Crystal, Case, Method, Remark, Isotropic ¹⁷⁷Hf hyperfine coupling a [MHz], Axial ¹⁷⁷Hf hyperfine coupling b (A∥ = a + 2b) [MHz]
m-hafnia, "hafnium-site strontium (Sr_Hf), charge -1, spin 1/2, about C1 symmetry, nucleus: Hf with 7 O at 1.97 to 2.30 Å, 2.09 Å from the atom with the most spin", HSE, this charge is never the stable one; the isotropic part lacks core polarization, -22.9, -1.07